DFT results

monoclinic gallia, tellurium substitutional on oxygen, charge +2, on the O site with 3 Ga at 1.84 to 1.94 Å, atom: Te with 1 O at 2.04 Å and 4 Ga at 2.53 to 3.11 Å, part of the defect by DFT-r2SCAN -> Te Bader charge q (ground state) 0.25 e